| Formula | Space group | System | Method | Remark | Nearest B–O separation [Å] | d(B–V_Ru) with the vacancy at the nearest ideal Ru site [Å] |
|---|---|---|---|---|---|---|
| tetragonal RuO2 | P4_2/mnm | B at a vacancy trap on the Ru sublattice, B adjacent to 3 O | r2SCAN | run without spin, though r2SCAN would give the crystal moments | 1.38 | 1.03 |